Simulation summary

With GGA-PBEsol, we obtain for the (100) surface of InAu2Sb (Pmmn) (6.6 Å film) a work function φ of 4.6 eV.
Calculations on the (100) surface of TiRhPtZn (I-4m2) (6.0 Å film) with HSE06 hybrid DFT yield a work function φ of 4.5 eV.